Simulation summary

alpha-Al2O3 [R-3c], arsenic dopant on an oxygen site, μ_tot(q = +2) = 1 μB, μ_tot(q = +1) = 0 μB; HSE06 (remark: one charge is never the lowest (negative U); such values missed their lab check); Franck–Condon relaxation energy in charge state +2 after a vertical transition from charge state +1: 1.35 eV; HR factor, q = +2, starting at the q = +1 geometry: 27; effective phonon energy ħΩ in charge state +2, along the +2/+1 configuration coordinate: 40 meV; Franck–Condon relaxation energy in charge state +1 after a vertical transition from charge state +2: 1.46 eV; HR factor, q = +1, starting at the q = +2 geometry: 30; effective phonon energy ħΩ in charge state +1, along the +2/+1 configuration coordinate: 40 meV
β-Si3N4, germanium dopant on a silicon site next to a hydrogen interstitial defect, M_tot = 1 μ_B at q = -2, M_tot = 0 μ_B at q = -3, metastable state at q = -3; r²SCAN (remark: it has rearranged away from the named sites; one charge is never the lowest (negative U); the pair isn't bound at some charges; one charge would lose its carrier to a band; such values missed their lab check); Franck–Condon relaxation energy in charge state -2 after a vertical transition from charge state -3: 1.06 eV; HR factor, q = -2, starting at the q = -3 geometry: 23; effective phonon energy ħΩ in charge state -2, along the -2/-3 configuration coordinate: 39 meV; Franck–Condon relaxation energy in charge state -3 after a vertical transition from charge state -2: 0.92 eV; HR factor, q = -3, starting at the q = -2 geometry: 18; effective phonon energy ħΩ in charge state -3, along the -2/-3 configuration coordinate: 45 meV
diamond cubic Si [Fd-3m], substitutional selenium atom next to a nickel interstitial defect, μ_tot(q = +1) = 1 μB, μ_tot(q = 0) = 0 μB; HISS (remark: such values missed their lab check); Franck–Condon relaxation energy in charge state +1 after a vertical transition from charge state 0: 0.07 eV; HR factor, q = +1, starting at the q = 0 geometry: 4.5; effective phonon energy ħΩ in charge state +1, along the +1/0 configuration coordinate: 16 meV; Franck–Condon relaxation energy in charge state 0 after a vertical transition from charge state +1: 0.05 eV; HR factor, q = 0, starting at the q = +1 geometry: 4.4; effective phonon energy ħΩ in charge state 0, along the +1/0 configuration coordinate: 12 meV
α-quartz SiO2, boron dopant on a silicon site next to a germanium dopant on a silicon site, M_tot = 1 μ_B at q = -2, M_tot = 0 μ_B at q = -3, metastable state at q = -3; DD-r²SCAN (remark: one charge is never the lowest (negative U); the pair isn't bound at some charges; an unsure charge correction; such values missed their lab check); Franck–Condon relaxation energy in charge state -2 after a vertical transition from charge state -3: 2.24 eV; Franck–Condon relaxation energy in charge state -3 after a vertical transition from charge state -2: 2.62 eV
anatase TiO2, manganese dopant on a titanium site, μ_tot(q = -1) = 4 μB, μ_tot(q = -2) = 5 μB; HSE06 (remark: from an extrapolated curve; such values missed their lab check); Franck–Condon relaxation energy in charge state -2 after a vertical transition from charge state -1: 1.29 eV; HR factor, q = -2, starting at the q = -1 geometry: 31
monoclinic HfO2 [P21/c], barium dopant on a hafnium site next to a tantalum dopant on a hafnium site, μ_tot(q = +2) = 1 μB, μ_tot(q = +1) = 0 μB; r²SCAN (remark: one charge would lose its carrier to a band; from an extrapolated curve; such values missed their lab check); Franck–Condon relaxation energy in charge state +2 after a vertical transition from charge state +1: 0.93 eV; HR factor, q = +2, starting at the q = +1 geometry: 35
4H-SiC [P63mc], Cl on C's site next to vanadium (V, which isn't a vacancy) on Si's site, on the quasi-cubic site of C and the quasi-cubic site of Si, net spin 3 μB at charge +1 and 2 μB at charge 0; HSE06 (remark: the spin is unsure; depends on the cell's size; such values missed their lab check); Franck–Condon relaxation energy in charge state +1 after a vertical transition from charge state 0: 0.46 eV; HR factor, q = +1, starting at the q = 0 geometry: 8.3; effective phonon energy ħΩ in charge state +1, along the +1/0 configuration coordinate: 49 meV; Franck–Condon relaxation energy in charge state 0 after a vertical transition from charge state +1: 0.28 eV; HR factor, q = 0, starting at the q = +1 geometry: 4.7; effective phonon energy ħΩ in charge state 0, along the +1/0 configuration coordinate: 47 meV
cubic GaAs, nitrogen dopant on an arsenic site next to a hydrogen interstitial defect, M_tot = 1 μ_B at q = 0, M_tot = 0 μ_B at q = -1, metastable state at q = 0; DD-r²SCAN (remark: such values missed their lab check); Franck–Condon relaxation energy in charge state -1 after a vertical transition from charge state 0: 0.76 eV